Formula, Symmetry, System, Method, Result
CuTi5Sb3, P63/mcm, -, r2SCAN meta-GGA, bulk modulus 129 GPa
(0 0 1)-oriented GaY3O surface, Pnma, -, r2SCAN+rVV10, γ_surf 1.25 J/m2
HgCuAgSiSe4, I-4, Br interstitial (Br_i), "the study of a defect (r2SCAN, against HSE06's band edges)", "E_form (mid-gap Fermi level, growth conditions favoring the defect) 2.19 eV; midgap interstitial formation energy E_form relative to the elemental phase 1.11 eV"
Sn2Nb3TiC2, P3m1, -, r2SCAN meta-GGA, calculated density 7.78 g/cm³; signed distance to the hull of all other phases (positive above) 1 meV per atom; atomization energy per atom 6.26 eV per atom; N(EF) 0.44 per eV per atom